At the r2SCAN+rVV10 level, ZrO₂:Ba (Pca2₁, 3.12% cation-site substitution, 1.56% of O sites vacant for charge balance) (ε = +1% (biaxial), (111) film, Zr₃₁BaO₆₃ SQS supercell, uniform P reversal along the tetragonal-mediated path) (remark: not checked against measurements; the reversed state isn't stable) shows a barrier for reaching the tetragonal structure of 31.8 meV per formula unit.